| formula | method | VRH Poisson's ratio | aggregate compressional wave velocity V$_P$ [km/s] | speed of sound (shear waves, polycrystal) [km/s] | elastic-constant Debye temperature T$_D$ [K] |
|---|---|---|---|---|---|
| vacancy-ordered double perovskite Cs$_2$SnCl$_6$ | PBE | 0.280 | 2.086 | 1.152 | 117.3 |